Calculated properties

At the r²SCAN level, tantalum pentoxide [C2/m] (remark: doubtful: a label or description may not fit the structure that was computed) shows a density of 5.984 g/cm³. In the lab, Ta2O5 (orthorhombic) shows a density of 8.02 g/cm³ (theoretical density).
At the r²SCAN level, KInS₂ [R3m] (in the TlInS₂ lattice) shows a mean distance to the nearest neighbour of 2.794 Å and a mean distance from the K site to its 6 nearest neighbours of 3.204 Å.